compound  symmetry  case  theory  shortest Ti–Ti distance [Å]  minimum Ti–Al nearest-neighbor distance [Å]  shortest Al–Al distance [Å]
Al  Fm-3m  randomly placed Ti atoms on Al sites, 12.0 per 100 lattice sites  GGA-PBEsol  2.75  2.71  2.70